Computed values

## monoclinic HfO2(001) on amorphous SiO2, O atom (bonded to 1 Si at 1.68 Å and 2 Hf at 2.20 to 2.23 Å; 4.1 Å from the defect's centre; at the interface) at an O vacancy with added 2 H (charge +4; 0.9 Å into the amorphous SiO2 from the interface) in a stack
HSE06 results
remark: one small model of the interface; includes a wider rearrangement of the stack; atoms move off their sites; the passivant doesn't stay bonded at the defect; the defect has rebonded away from its first site
q$_{IAO}$(O) in the ground state: -0.87 e

## amorphous InGaZnO$_4$ with an amorphous SiO$_2$ overlayer, O atom (bonded to 1 Si at 1.64 Å and 2 In at 2.15 to 2.23 Å; 3.2 Å from the defect's centre; 0.1 Å into the amorphous InGaZnO4 from the interface) at an O vacancy with added N (charge +3; spin moment 2 μB; 0.2 Å into the amorphous InGaZnO4 from the interface) in a stack
HSE06 results
remark: one small model of the interface; includes a wider rearrangement of the stack; atoms move off their sites
q$_{IAO}$(O) in the ground state: -0.84 e

## amorphous HfO2 on amorphous InGaZn4O7, O atom (bonded to 1 H at 0.97 Å, 1 Zn at 1.99 Å and 2 Hf at 2.23 to 2.75 Å; bonded to the added H; 0.1 Å into the amorphous InGaZn4O7 from the interface) at an O vacancy with added 2 H (charge +2; 0.1 Å into the amorphous InGaZn4O7 from the interface) in a stack
HSE06 results
remark: one small model of the interface; includes a wider rearrangement of the stack
q$_{IAO}$(O) in the ground state: -0.94 e

## SiO2 on Si(001) under 1.5% biaxial tension, O atom (bonded to 2 Si at 1.56 to 1.75 Å with an angle of 161°; 2.3 Å from the defect's centre; 4.9 Å into the amorphous SiO2 from the interface) at interstitial H (charge -1; 5.3 Å into the amorphous SiO2 from the interface) in a stack
HSE06 results
remark: one small model of the interface
q$_{IAO}$(O) in the ground state: -0.94 e

## amorphous Al$_2$O$_3$ with an amorphous HfO$_2$ overlayer, O atom (bonded to 3 Hf at 2.04 to 2.36 Å; 4.7 Å from the defect's centre; 3.3 Å into the amorphous HfO2 from the interface) at an O vacancy (charge 0; 4.1 Å into the amorphous HfO2 from the interface) in a stack
HSE06 results
remark: one small model of the interface
q$_{IAO}$(O) in the ground state: -0.78 e

## o-Hf$_{0.5}$Zr$_{0.5}$O$_2$(100) on a-SiO$_2$, O atom (bonded to 3 Si at 1.75 to 1.82 Å; 4.5 Å from the defect's centre; 5.1 Å into the amorphous SiO2 from the interface) at an O vacancy (charge +2; 3.3 Å into the amorphous SiO2 from the interface) in a stack
HSE06 results
remark: one small model of the interface; the alloy is an ordered stand-in
q$_{IAO}$(O) in the ground state: -0.85 e

## a-Al$_2$O$_3$ on ($\bar{2}$01)-oriented β-Ga$_2$O$_3$, O atom (bonded to 3 Ga at 1.83 to 1.95 Å; 2.9 Å from the defect's centre; 3.5 Å into the β-Ga2O3 from the interface) at an O vacancy with added H (charge +1; 1.0 Å into the β-Ga2O3 from the interface) in a stack
HSE06 results
remark: one small model of the interface; the glass has partly ordered
q$_{IAO}$(O) in the ground state: -0.76 e

## amorphous Al2O3 on amorphous SiO2, O atom (bonded to 4 Al at 1.80 to 2.13 Å; 2.4 Å into the amorphous Al2O3 from the interface) in a stack
HSE06 results
remark: one small model of the interface
q$_{IAO}$(O) in the ground state: -0.86 e

## amorphous InGaZnO$_4$ with an amorphous Al$_2$O$_3$ overlayer, O atom (bonded to 1 Ga at 1.80 Å and 2 Zn at 1.98 to 2.00 Å; 3.3 Å from the defect's centre; 1.2 Å into the amorphous InGaZnO4 from the interface) at an O vacancy with added N (charge +3; spin moment 2 μB; 2.7 Å into the amorphous InGaZnO4 from the interface) in a stack
HSE06 results
remark: one small model of the interface; includes a wider rearrangement of the stack; atoms move off their sites
q$_{IAO}$(O) in the ground state: -1.04 e

## monoclinic ZrO2(001) on amorphous SiO2, O atom (bonded to 3 Zr at 2.06 to 2.11 Å; 5.9 Å into the monoclinic ZrO2 from the interface) in a stack
HSE06 results
remark: one small model of the interface
q$_{IAO}$(O) in the ground state: -0.77 e

## SiO$_2$ on (001)-oriented Si$_{0.75}$Ge$_{0.25}$ strained to match the silicon lattice, O atom (bonded to 2 Si at 1.65 Å with an angle of 150°; 3.8 Å from the defect's centre; 0.2 Å into the Si0.75Ge0.25 from the interface) at interstitial H (charge +1; 3.8 Å into the Si0.75Ge0.25 from the interface) in a stack
HSE06 results
remark: one small model of the interface; the alloy is an ordered stand-in
q$_{IAO}$(O) in the ground state: -0.88 e

## HfO$_2$/Ge(001) interface, O atom (bonded to 4 Hf at 2.07 to 2.28 Å; 4.4 Å into the amorphous HfO2 from the interface) in a stack
HSE06 results
remark: one small model of the interface
q$_{IAO}$(O) in the ground state: -0.76 e

## a-SiO$_2$ on ($\bar{2}$01)-oriented β-Ga$_2$O$_3$, O atom (bonded to 1 Si at 1.60 Å and 1 Ga at 1.82 Å with an angle of 142°; 1.5 Å into the amorphous SiO2 from the interface) in a stack
HSE06 results
remark: one small model of the interface
q$_{IAO}$(O) in the ground state: -0.88 e

## amorphous Al$_2$O$_3$ with an amorphous ZrO$_2$ overlayer, O atom (bonded to 1 Al at 1.84 Å and 3 Zr at 2.06 to 2.65 Å; 2.4 Å from the defect's centre; 0.6 Å into the amorphous ZrO2 from the interface) at an O vacancy (charge 0; 1.7 Å into the amorphous ZrO2 from the interface) in a stack
HSE06 results
remark: one small model of the interface
q$_{IAO}$(O) in the ground state: -0.83 e

## polar-face SiO$_2$/4H-SiC interface model 4, O atom (bonded to 1 C at 1.47 Å and 1 Si at 1.67 Å with an angle of 120°; 0.6 Å into the amorphous SiO2 from the interface at the C face (000-1) of 4H-SiC) in a stack
HSE06 results
remark: one small model of the interface
q$_{IAO}$(O) in the ground state: -0.66 e

## amorphous InGaZnO$_4$ with an amorphous HfO$_2$ overlayer, O atom (bonded to 3 Hf at 2.05 to 2.19 Å; 5.4 Å from the defect's centre; 4.1 Å into the amorphous HfO2 from the interface) at an O vacancy with added 2 F (charge 0; 0.8 Å into the amorphous HfO2 from the interface) in a stack
HSE06 results
remark: one small model of the interface; includes a wider rearrangement of the stack; atoms move off their sites
q$_{IAO}$(O) in the ground state: -0.78 e